First-principles data

According to r²SCAN, MgZrGe (Pnma) has a real relative permittivity (n² − k²) at 633 nm of 4.9 and an imaginary part of the dielectric function at 633 nm of 18.